Simulation summary

crystal & case & method & remark & E$_{bind}$ of S (isolated-atom reference, positive = stable against loss of the atom), same charge -1 with and without the atom [eV] \\
\hline
regular C-C bond with added S near the interface of SiO$_2$ on the polar faces of 4H-SiC (model 4) & 1.1 Å inside 4H-SiC from interface 1, SiO$_2$/4H-SiC on the (0001) Si face & DFT (r2SCAN) & one site in one model; not checked against measurements & 1.58 \\